{"compound": "MgP₂Si₅", "space_group": "P4̄m2", "method": "r2SCAN meta-GGA", "shear modulus [GPa]": 49, "Young's modulus [GPa]": 124}
{"compound": "Ba₃O₅Si", "space_group": "I4/mcm", "method": "the study of doping limits (r2SCAN, against HSE06's band edges)", "n-type doping limit below the conduction-band bottom [eV]": 0.72, "p-type doping limit above the valence-band top [eV]": 0.56}
{"compound": "HgOS", "space_group": "R3̄m", "method": "G0W0 from r2SCAN", "theoretical band gap by G0W0 [eV]": 3.44}
{"compound": "SbScTi", "space_group": "Pnma", "method": "r2SCAN+rVV10", "energy of formation [eV/atom]": -0.80}
{"compound": "LaBO3", "space_group": "R-3c", "method": "HSE06 hybrid DFT", "theoretical least direct gap [eV]": 6.37}
{"compound": "ordered Hg₀.₅Cd₀.₂₅Zn₀.₂₅S(010)", "space_group": "P222₁", "method": "r2SCAN meta-GGA", "surface energy [J/m2]": 0.19}
{"compound": "AlCdSbTe(010)", "space_group": "Pmn2₁", "method": "r2SCAN+rVV10", "surface energy [J/m2]": 0.35}
{"compound": "Ge16HF31", "space_group": "P1", "method": "r2SCAN+D4", "density [g/cm³]": 3.89}
{"compound": "Ba₂O₈Ti₃", "space_group": "Pba2", "system": "spin polarization neglected", "method": "r2SCAN+U", "volume [Å³/atom]": 16.8}
{"compound": "Co₃Ge", "space_group": "Pm3̄m", "method": "r2SCAN meta-GGA", "net moment [μB/atom]": 1.20}
{"compound": "Nb₂O₁₀Sr₂TiTl₂", "space_group": "Ccc2", "method": "r2SCAN meta-GGA", "share of the equilibrium shape on its main form of face [%]": 83}
{"compound": "BaLa9Al2N8", "space_group": "P4mm", "method": "DFT (PBEsol)", "density [g/cm³]": 6.46, "energy above competing phases [meV/atom]": 24, "states at Fermi level [per eV per atom]": 0.40}